DFT results

Q: What does ωB97X-D3(BJ) give for the gas-phase ligand exchange Rh(CH2CHCH2)3 + SiH2I2 → Rh(CH2CHCH2)2I + SiH2ICH2CHCH2?
A: The entropy of reaction at 298 K and 1 bar is 34.0 J/(mol K) and the zero-point vibrational energy contribution to the heat of reaction is -1.7 kJ/mol.

Q: What does ωB97X-D3(BJ) give for the vapor-phase conversion of SiH(CH₃)₃ and AlH₃ into SiH₂(CH₃)₂ and AlH₂(CH₃) by exchange of ligands?
A: The entropy of reaction at 298 K and 1 bar is 29.3 J/(mol K) and the zero-point vibrational energy contribution to the heat of reaction is 1.8 kJ/mol.

Q: What does ωB97X-D3(BJ) give for the protolytic elimination of HCl from Al(CH₃)₂Cl + HI to form Al(CH₃)₂I in the gas phase?
A: The entropy of reaction at 298 K and 1 bar is -1.2 J/(mol K) and the zero-point vibrational energy contribution to the heat of reaction is 2.3 kJ/mol.

Task: estimate the ωB97X-D3(BJ) result for the gas-phase abstraction Al(CH3CH(CH3)O)(CH3)2 + OH → Al(CH3C(CH3)O)(CH3)2 + H2O.
Answer: entropy of reaction at 298 K and 1 bar 11.2 J/(mol K) and zero-point vibrational energy contribution to the heat of reaction -3.2 kJ/mol

Task: estimate the ωB97X-D3(BJ) result for the gas-phase reaction Si(CH3)3(NHSi(CH3)3) + Si(OH)3(Si(OH)3) → Si(CH3)3(Si(OH)3) + Si(CH3)3(NHSi(OH)3) (second reactant: a molecular model of an oxygen vacancy, which is an Si-Si bond; surface modeled: silica).
Answer: entropy of reaction at 298 K and 1 bar 21.2 J/(mol K) and zero-point vibrational energy contribution to the heat of reaction -0.3 kJ/mol

Q: What does ωB97X-D3(BJ) give for the gas-phase reaction CH3CH2SH + Si(O)(OSiH3)3 → CH3CHSH + Si(OH)(OSiH3)3 (second reactant: a molecular model of a non-bridging oxygen, which is an Si-O radical; surface modeled: silica)?
A: The entropy of reaction at 298 K and 1 bar is 2.7 J/(mol K) and the zero-point vibrational energy contribution to the heat of reaction is -6.6 kJ/mol.

Task: estimate the ωB97X-D3(BJ) result for the gas-phase formation of Sn(SiH₃)Cl and HCl from SnCl₂ and SiH₄ by silylation.
Answer: entropy of reaction at 298 K and 1 bar 15.4 J/(mol K) and zero-point vibrational energy contribution to the heat of reaction -3.7 kJ/mol

Task: estimate the ωB97X-D3(BJ) result for the gas-phase addition reaction of MoO₂F₂ with SiH₄ giving MoO(SiH₃)(OH)F₂.
Answer: entropy of reaction at 298 K and 1 bar -118.8 J/(mol K) and zero-point vibrational energy contribution to the heat of reaction 9.9 kJ/mol

Task: estimate the ωB97X-D3(BJ) result for the vapor-phase conversion of RuF₅ and Al(CH₃)₃ into Ru(CH₃)F₄ and Al(CH₃)₂F by exchange of ligands.
Answer: entropy of reaction at 298 K and 1 bar 12.2 J/(mol K) and zero-point vibrational energy contribution to the heat of reaction 4.3 kJ/mol

Task: estimate the ωB97X-D3(BJ) result for the gas-phase ligand exchange InCl3 + SiH3N(CH3)2 → In(N(CH3)2)Cl2 + SiH3Cl.
Answer: entropy of reaction at 298 K and 1 bar -5.7 J/(mol K) and zero-point vibrational energy contribution to the heat of reaction -1.4 kJ/mol

Task: estimate the ωB97X-D3(BJ) result for the gas-phase silylation SiHCl3 + Si2H6 → SiH3SiHCl2 + SiH3Cl.
Answer: entropy of reaction at 298 K and 1 bar 15.8 J/(mol K) and zero-point vibrational energy contribution to the heat of reaction 1.2 kJ/mol

Q: What does ωB97X-D3(BJ) give for the gas-phase oxidative addition Ir(MeCp) + Si2H6 → Ir(MeCp)(SiH3)2?
A: The entropy of reaction at 298 K and 1 bar is -177.9 J/(mol K) and the zero-point vibrational energy contribution to the heat of reaction is 9.1 kJ/mol.

Task: estimate the ωB97X-D3(BJ) result for the protolytic elimination of HF from HfF₄ + CH₃OH to form Hf(CH₃O)F₃ in the gas phase.
Answer: entropy of reaction at 298 K and 1 bar -4.0 J/(mol K) and zero-point vibrational energy contribution to the heat of reaction -6.3 kJ/mol

Q: What does ωB97X-D3(BJ) give for the gas-phase ligand exchange via proton transfer TaF₅ + CH₃CH(CH₃)OH → Ta(CH₃CH(CH₃)O)F₄ + HF?
A: The entropy of reaction at 298 K and 1 bar is -23.2 J/(mol K) and the zero-point vibrational energy contribution to the heat of reaction is -6.7 kJ/mol.

Task: estimate the ωB97X-D3(BJ) result for the gas-phase reaction Hf(N(CH3)2)3Cp + cyclo[CH2SiH2CH2SiH2] → Hf(CH2SiH2CH2SiH2N(CH3)2)(N(CH3)2)2Cp (second reactant: a molecular model of a carbosilane ring of two Si; surface modeled: a low-k organosilicate).
Answer: entropy of reaction at 298 K and 1 bar -187.0 J/(mol K) and zero-point vibrational energy contribution to the heat of reaction 8.7 kJ/mol

Q: What does ωB97X-D3(BJ) give for the gas-phase addition reaction of MoO₂Cl₂ with H₂O giving MoO(OH)₂Cl₂?
A: The entropy of reaction at 298 K and 1 bar is -148.7 J/(mol K) and the zero-point vibrational energy contribution to the heat of reaction is 8.2 kJ/mol.

Task: estimate the ωB97X-D3(BJ) result for the formation of MoI₃ and HI from MoI₄ and a free H atom via gas-phase abstraction.
Answer: entropy of reaction at 298 K and 1 bar 57.6 J/(mol K) and zero-point vibrational energy contribution to the heat of reaction 11.9 kJ/mol

Task: estimate the ωB97X-D3(BJ) result for the gas-phase ligand exchange Al(CH3CH(CH3)O)(CH3)2 + AlCl3 → Al(CH3)2Cl + Al(CH3CH(CH3)O)Cl2.
Answer: entropy of reaction at 298 K and 1 bar -4.2 J/(mol K) and zero-point vibrational energy contribution to the heat of reaction 0.9 kJ/mol

Q: What does ωB97X-D3(BJ) give for the gas-phase ligand exchange Nb(N(CH3)2)5 + AlH3 → NbH(N(CH3)2)4 + AlH2(N(CH3)2)?
A: The entropy of reaction at 298 K and 1 bar is 51.7 J/(mol K) and the zero-point vibrational energy contribution to the heat of reaction is 6.2 kJ/mol.

Q: What does ωB97X-D3(BJ) give for the gas-phase ligand exchange SiH3N(CH3)2 + AlH3 → SiH4 + AlH2(N(CH3)2)?
A: The entropy of reaction at 298 K and 1 bar is -16.9 J/(mol K) and the zero-point vibrational energy contribution to the heat of reaction is 3.6 kJ/mol.

Q: What does ωB97X-D3(BJ) give for the formation of ZrF₃ and HF from ZrF₄ and a free H atom via gas-phase abstraction?
A: The entropy of reaction at 298 K and 1 bar is 50.2 J/(mol K) and the zero-point vibrational energy contribution to the heat of reaction is 17.0 kJ/mol.

Q: What does ωB97X-D3(BJ) give for the gas-phase reaction Ru(tmm)(CO)2 + Si(OH)3(Si(OH)3) → Ru(Si(OH)3)2(tmm)(CO)2 (second reactant: a molecular model of an oxygen vacancy, which is an Si-Si bond; surface modeled: silica; tmm: trimethylenemethane)?
A: The entropy of reaction at 298 K and 1 bar is -225.6 J/(mol K) and the zero-point vibrational energy contribution to the heat of reaction is 13.7 kJ/mol.

Q: What does ωB97X-D3(BJ) give for the gas-phase reaction H2O + SiH(NH2)3 → H2 + Si(OH)(NH2)3 (second reactant: a molecular model of a hydride on nitride; surface modeled: silicon nitride)?
A: The entropy of reaction at 298 K and 1 bar is -28.8 J/(mol K) and the zero-point vibrational energy contribution to the heat of reaction is -12.8 kJ/mol.

Q: What does ωB97X-D3(BJ) give for the protolytic elimination of CH₄ from Al(CH₃)₂Cl + CH₃OH to form Al(CH₃O)(CH₃)Cl in the gas phase?
A: The entropy of reaction at 298 K and 1 bar is -27.3 J/(mol K) and the zero-point vibrational energy contribution to the heat of reaction is 1.4 kJ/mol.